{"formula": "O vacancy near the interface of m-HfO2(001) on a-SiO2", "case": "0.8 Å into the monoclinic HfO2 from interface 2, at a site bonded to 2 Hf", "xc": "hybrid DFT (HSE06)", "remark": "one site in one model; this method missed its lab check; includes rebonding", "vertical level above valence band of monoclinic HfO2 (charge +1 to 0) [eV]": 5.49, "relaxation energy after the vertical transition (charge +1 to 0) [eV]": 1.28, "vertical level above valence band of monoclinic HfO2 (charge 0 to +1) [eV]": 2.78, "relaxation energy after the vertical transition (charge 0 to +1) [eV]": 1.42, "mass-weighted displacement ΔQ between the charge states (+1/0) [amu^½ Å]": 7.2}